Computed values

rev-vdW-DF2//r2SCAN+rVV10 gives the reaction SbH3(g) → SbH2* + H* (dissociative adsorption) at the two atoms of one dimer (bare Si and bare Si) on clean Si(001)-(2×1) surface (2.36 nm² cell) (remark: not checked against measurements) an adsorption energy before reaction (negative if bound) of -0.81 eV and a reaction energy (from the separated reactants to the product) of -2.43 eV. HSE06-D3(BJ)//r2SCAN+rVV10 predicts that the reaction O-H* + BCl3 → O-BCl2* + HCl (first ligand exchange) on amorphous SiO2 with 4.1 OH per nm² (1.45 nm² cell) (remark: not checked against measurements; one patch of a glass that a learned potential made) has an adsorption energy before reaction (negative if bound) of -0.87 eV, a reaction energy (from the separated reactants to the separated products) of -0.47 eV, a reaction energy (from the separated reactants to the separated products, at the best site found) of -0.72 eV, a reaction energy (from the separated reactants to the adsorbed products, before desorption) of -0.83 eV and a desorption energy of the gaseous product of 0.35 eV. HSE06-D3(BJ)//r2SCAN+rVV10 predicts that the reaction SiHCl3(g) → SiHCl2* + Cl* (dissociative adsorption) at the two atoms of one dimer (bare Ge and bare Ge) on Si(001)-(2×1) with all other surface sites capped by H (2.36 nm² cell) (remark: not checked against measurements) has an adsorption energy before reaction (negative if bound) of -0.54 eV and a reaction energy (from the separated reactants to the product) of -1.93 eV. HSE06-D3(BJ)//r2SCAN+rVV10 with a ωB97M-V cluster correction predicts that the reaction Si2H6(g) → Si2H5* + H* (dissociative adsorption) at two bonded surface atoms (bare Ge and bare Ge) on otherwise H-covered Ge(110) (1.36 nm² cell) (remark: not checked against measurements) has an adsorption energy before reaction (negative if bound) of -0.55 eV and a reaction energy (from the separated reactants to the product) of -1.80 eV.